| crystal | case | theory | remark | pre-reaction adsorption energy (negative = energetically favorable) [eV] | final-state energy with the by-product desorbed, referenced to the isolated reactants [eV] | reaction energy ΔEr before product desorption, referenced to the separated reactants [eV] | volatile by-product desorption energy [eV] |
|---|---|---|---|---|---|---|---|
| α-cristobalite SiO2(101) slab with 4.9 single Si–OH groups per square nanometer of surface | reaction O-Si(SiCl3)Cl2* + glycol → O-Si(SiCl3)Cl(OCH2CH2OH)* + HCl (co-reactant's ligand exchange; following O-H* + Si2Cl6 → O-Si(SiCl3)Cl2* + HCl; the grafted Si is bonded to one O of the surface; SiCl3 = trichlorosilyl), simulation cell of area 1.63 nm² | HSE06-D3(BJ)//r2SCAN+rVV10 with a ωB97M-V cluster correction | not checked against measurements | -0.99 | -0.39 | -0.86 | 0.46 |